H-transfer step from adsorbed C₂H₅ to the Ru(101̄5) surface, C₂H₅* → C₂H₄* + H* / harmonic transition-state theory on rev-vdW-DF2 (remark: this method missed its lab check on barriers) / log10 of the forward rate coefficient in s⁻¹ at 200 °C 12.9 / log10 of the forward rate coefficient in s⁻¹ at 300 °C 12.9 / log10 of the forward rate coefficient in s⁻¹ at 400 °C 13.0 / base-10 logarithm of the per-site reverse rate constant in s⁻¹ at 300 °C and unit coverages 7.5
reaction RhH(PF3)4(g) + 2 SiH3Cl(g) → RhSi(s) + 4 PF3(g) + SiCl2(g) + 7/2 H2(g) / rev-vdW-DF2 (remark: this method missed its lab check, putting depositions too far uphill) / reaction energy from total electronic energies 1.41 eV / Gibbs free energy of reaction at 200 °C and 1 bar partial pressure of each gas -2.62 eV / Gibbs free energy of reaction at 300 °C and 1 bar partial pressure of each gas -3.37 eV / Gibbs free energy of reaction at 400 °C and 1 bar partial pressure of each gas -4.12 eV
gas-phase reaction Al(CH3)ClI → AlI + CH3Cl / transition-state theory on ωB97M-V//PBE0-D3(BJ) with Lindemann falloff (remark: this method missed its lab check on main-group rates; the program warned about an electronic state) / log10 of the rate constant in s⁻¹ at 300 °C in 100 Pa of N₂ -25.8
NHNH adsorbed on HfN(100) exposing both Hf and N atoms / detailed balance with unit sticking on RPBE//rev-vdW-DF2 (remark: the same calculation in rev-vdW-DF2 missed its lab check on binding energies; the program warned about an electronic state) / base-10 logarithm of the desorption rate constant in s⁻¹ at 200 °C -8.2 / base-10 logarithm of the desorption rate constant in s⁻¹ at 300 °C -3.9 / base-10 logarithm of the desorption rate constant in s⁻¹ at 400 °C -0.9
polar Pca2₁ phase of Hf₀.₅Zr₀.₅O₂ with 18.8 cat.% Yb and compensating vacancies on 4.69% of O sites, fully relaxed (zero stress), one Hf₁₃Zr₁₃Yb₆O₆₁ SQS realization, single ferroelectric domain, Voigt axes 1 ∥ long lattice vector and 3 ∥ P counted from fluorite / DFT (PBEsol) (remark: not checked against measurements; the polar phase is strongly distorted) / 33 component of the piezoelectric strain tensor d -1.1 pm/V / 31 component of the piezoelectric strain tensor d 1.9 pm/V / 32 component of the piezoelectric strain tensor d -1.9 pm/V / 15 component of the piezoelectric strain tensor d 3.7 pm/V / 24 component of the piezoelectric strain tensor d 12.5 pm/V / d33,f with in-plane substrate clamping, along c -1.16 pm/V
glassy ZrO₂, one Ar atom, diffusion bottleneck of a single cell, in an Zr5O5 ring, centered 1.74 Å from the closest atom of the guest-free glass, closest contact d(Ar–O) = 2.36 Å / r²SCAN on r²SCAN+rVV10 geometries (remark: not checked against measurements; a learned potential made the glass; bonds of the glass change; a lower path may be missing) / ETS − E_gas for permeation (TS: highest point of the easiest path through the glass, gas: free-gas reference state) 6.19 eV / bottleneck energy of the easiest diffusion path through the glass, relative to the most stable site 4.60 eV
Br + Bi system (two neutral atoms in free space), lowest of the calculated electronic states / scalar-relativistic r²SCAN / energy of the highest occupied orbital at an internuclear distance of 0.35 Å -4.23 eV / energy of the highest occupied orbital at an internuclear distance of 0.4 Å -2.54 eV / energy of the highest occupied orbital at an internuclear distance of 0.45 Å -2.69 eV / energy of the highest occupied orbital at an internuclear distance of 0.5 Å -3.19 eV / energy of the highest occupied orbital at an internuclear distance of 0.6 Å -3.31 eV / energy of the highest occupied orbital at an internuclear distance of 0.7 Å -3.11 eV
F_O defect in amorphous InGaZnO₄ with a low mass density of 4.75 g cm⁻³, former O site (originally 2 × Ga at 1.84/2.02 Å, 1 × In at 2.25 Å, 1 × Zn at 2.35 Å) / HSE06 (relaxed in HSE06) (remark: a learned potential made the glass; not checked against measurements; one site in one model; includes a lasting rearrangement of the glass) / (+/-) defect level below the bottom of the conduction band -0.41 eV